Computed values

We ran r²SCAN on monoclinic Ag$_2$Fe$_4$S$_7$ (space group No. 4) and found that its ρ$_{calc}$ is 3.99 g/cm^3, its energy relative to competing phases is 42 meV atom⁻¹ and its E$_{coh}$ is 3.91 eV/atom.